Calculated properties

* Sc3Cu3SiGe2 in P-62m: PBEsol formation energy -0.73 eV per atom
* Sr₂CuP₂O₈ in #12, (001) slab, slab thickness = 18.8 Å: PBEsol (remark: not the ground state) ionization potential 5.36 eV
* MgAu₅Al in #123, Ag-for-Au substitution (12-fold site), 1 of 20 replaced: PET-MAD-S 1.6 (machine-learned potential) substitution energy 0.19 eV
* In₅AlAs₃PSb₂ in #6: PBEsol energy of mixing from In5AlP4Sb2 and In5AlAs4Sb2 in the Pm structure 1.024 meV/atom
* HfGe in #63, (100) slab, slab thickness = 9.3 Å: r2SCAN work function 4.33 eV
* BaSr₂FeO₅ in #71: LDA (remark: doubtful: it includes the strain energy of another functional's geometry) formation energy -2.80 eV per atom
* La2Fe2CoPtB4 in C222: r2SCAN+rVV10 formation energy -0.40 eV per atom
* Zr₄Ru₇Ge₆ in #229, neutral Ru vacancy (12-fold site), 34-site supercell, all Δμ = 0 relative to the elemental phases: HSE06 (remark: doubtful: it includes the strain energy of another functional's geometry) formation energy 2.49 eV
* LiSr₃TaO₆ in #167: revM11 calculated widest gap near the Fermi level 10.74 eV, calculated gap between filled and empty levels 10.74 eV
* MgHgSe₂ in #8: HSE06 volume 27.8 Å³ per atom
* NaAg₂Cl₃ in #139, (100) slab, slab thickness = 7.8 Å: MS1 electron affinity 3.38 eV
* In₃GaP₃Sb in #38: LDA formation energy -0.19 eV per atom
* MgSc₃Pd₂, (110) film, with a thickness of about 12 Å: r2SCAN work function 3.69 eV
* HfMoN₂ in #62, (100) slab, slab thickness = 8.1 Å: BLYP density of states within about 0.2 eV of the Fermi level 0.402 states/eV per atom
* KAsSeO6 in P312: HSE12s calculated band gap 5.36 eV
* calcium titanate-type MgAl₂O₄, Ti-for-Mg substitution, 1 of 6 replaced: HSE06 lattice constant a 2.781 Å, lattice constant b 9.198 Å, lattice constant c 9.379 Å, mean distance from the doped site to its 6 nearest neighbours 2.172 Å, change in volume per atom 0.948 %
* tetragonal YC2 in I4/mmm, Se substituting for C, 1 in 16: r2SCAN substitution energy 1.53 eV
* Y₃Ag₂Ga in #12: PBEsol elastic Debye temperature 253.5 K
* HfN in #194, (101̄0) slab, slab thickness = 5.4 Å: HSE06 work function 3.97 eV [experiment: HfN (Fm-3m): work function 3.7 eV]
* Rh₄Al₃GaGe₂ in #8: r2SCAN formation energy -0.68 eV per atom
* TiPd₂In in #194, (101̄0) slab, slab thickness = 11.4 Å: r2SCAN mean distance to the nearest neighbour 2.651 Å, distance between the film's outermost nuclei 10.08 Å, shortest distance between two atoms 2.573 Å
* Ru₂CoAl₃ in #69, Zn-for-Al substitution (next to 2 Co and 6 Ru), 1 of 12 replaced: PBEsol substitution energy 1.59 eV
* LiNbO3-type ZnSnO3 in R3c, Mg substituting for Zn, 1 in 8: r2SCAN lattice constant a 5.266 Å, lattice constant c 14.03 Å, mean distance from the doped site to its 3 nearest neighbours 2.025 Å, change in volume per atom -0.120 %
* Sb₃Se₄ in #12: rev-vdW-DF2 formation energy -0.20 eV per atom